Crystal  Symmetry  Case  Functional  Surface formation energy [J m-2]
CsCl-type RhIn  Pm-3m  (221) surface  r2SCAN+rVV10  1.73